compound, case, functional, remark, result
amorphous phase of In-Ga-Zn-O with 10:1:1 cation stoichiometry, "In atom (bonded to 6 O; 3.37 Å from the defect) at two interstitial H from a split H2 (charge 0; as one H on metal and a hydroxyl; the metals nearest to either H are In at 1.9 Å, In at 2.0 Å, In at 2.5 Å, In at 2.6 Å and In at 2.7 Å)", DFT-r2SCAN, "such values missed their lab check, which had only other elements; a learned potential made the glass", ¹¹⁵In quadrupole coupling C_Q (eQV_zz/h) -87 MHz; quadrupole asymmetry parameter η 0.88
amorphous phase of In-Ga-Zn-O with 2:1:2 cation stoichiometry, "In atom (bonded to 6 O at 2.12 to 2.31 Å), quenched sample no. 6, free of defects", LAK on r2SCAN geometries, "such values missed their lab check, which had only other elements; a learned potential made the glass", ¹¹⁵In quadrupole coupling C_Q (eQV_zz/h) -95 MHz